First-principles data

| Formula | Space group | Case | Method | Remark | p-orbital spin population in the atom's PAW sphere [electrons] |
|---|---|---|---|---|---|
| alpha-Al2O3 | R-3c | C on Al's site next to Ca on Al's site, charge +1, spin 1/2, about C1 symmetry, nucleus: O with 3 Al at 1.78 to 1.94 Å, 2.2 Å from the atom with the most spin | DFT-HSE06 | a lower, rearranged state exists | 0.212 |
| magnesium monoxide | Fm-3m, cubic | Pb<sub>Mg</sub> center, charge +1, spin 1/2, about Oh symmetry, nucleus: O with 5 Mg at 2.02 to 2.16 Å and 1 Pb at 2.24 Å, 2.24 Å from the atom with the most spin, mean of 6 alike | DFT-HSE06 | - | 0.091 |
| ordered Hf<sub>0.5</sub>Zr<sub>0.5</sub>O<sub>2</sub> | Pc, monoclinic | (Y<sub>Zr</sub> + Ti<sub>Hf</sub>) complex, polar orthorhombic phase, Hf and Zr in alternate (001) planes, charge 0, spin 1/2, about C1 symmetry, nucleus: O with 1 Ti at 1.93 Å, 1 Zr at 2.29 Å and 1 Hf at 2.46 Å, 2.23 Å from the atom with the most spin | DFT-HSE06 | a lower, rearranged state exists | 0.419 |
| monoclinic zirconium(IV) oxide | P2<sub>1</sub>/c, monoclinic | Ir<sub>Zr</sub> center, charge +2, spin 3/2, about C1 symmetry, nucleus: O with 1 Ir at 1.94 Å and 3 Zr at 2.29 to 2.67 Å, 1.94 Å from the atom with the most spin | DFT-HSE06 | - | 0.184 |
| hafnium(IV) oxide | Pca2<sub>1</sub>, orthorhombic | Ti<sub>Hf</sub> center, charge +2, spin 1, about C1 symmetry, nucleus: O with 2 Hf at 2.17 to 2.28 Å, 1 Ti at 2.25 Å and 1 O at 2.49 Å, with the most spin | DFT-HSE06 | a lower, rearranged state exists; the electron may be partly the host's own | 0.686 |
| wurtzite aluminium nitride | P6<sub>3</sub>mc, hexagonal | Li<sub>Al</sub> center, charge 0, spin 1, about Cs symmetry, nucleus: Li with 4 N at 1.90 to 2.29 Å, part of the defect, 2.2 Å from the atom with the most spin | DFT-HSE06 | - | 0.007 |
| hafnium(IV) silicate | I4<sub>1</sub>/amd, tetragonal | Mn<sub>Hf</sub> center, charge 0, spin 3/2, about C2v symmetry, nucleus: O with 1 Si at 1.60 Å and 1 Hf at 2.00 Å, 2.81 Å from the atom with the most spin, mean of 2 alike | DFT-HSE06 | - | 0.010 |
| quartz (silicon(IV) oxide) | P3<sub>2</sub>21, trigonal | (Zr<sub>Si</sub> + F<sub>O</sub>) complex, charge 0, spin 1/2, about C1 symmetry, nucleus: O with 2 Si at 1.62 Å, 3.36 Å from the atom with the most spin | DFT-HSE06 | this charge is never the stable one | 0.020 |
| beta-Ga2O3 | C2/m | Ti on Ga's site next to a vacancy of Ga, charge +1, spin 1/2, on the Ga site with 4 O at a mean 1.84 Å and the Ga site with 4 O at a mean 1.84 Å, about C2 symmetry, nucleus: O with 2 Ga at 1.87 to 2.03 Å and 1 Ti at 2.05 Å, 3.15 Å from the atom with the most spin, mean of 2 alike | DFT-HSE06 | the ground state is unsure; may be spin-contaminated | -0.427 |
| wurtzite gallium mononitride | - | Au<sub>Ga</sub> center, charge +1, spin 3/2, about C3v symmetry, nucleus: N with 4 Ga at 1.93 to 1.96 Å, 4.93 Å from the atom with the most spin, mean of 6 alike | DFT-HSE06 | - | 0.020 |
| hexagonal germanium(IV) oxide | - | (F<sub>O</sub> + F<sub>O</sub>) complex, charge +1, spin 1/2, about C1 symmetry, nucleus: O with 2 Ge at 1.74 to 1.76 Å, 3.07 Å from the atom with the most spin | DFT-HSE06 | this charge is never the stable one | 0.013 |
| sinoite (disilicon dinitride oxide) | - | (P<sub>Si</sub> + P<sub>Si</sub>) complex, charge +1, spin 1/2, about C1 symmetry, nucleus: N with 1 P at 1.67 Å and 2 Si at 1.75 Å, 1.67 Å from the atom with the most spin | DFT-HSE06 | this charge is never the stable one | 0.040 |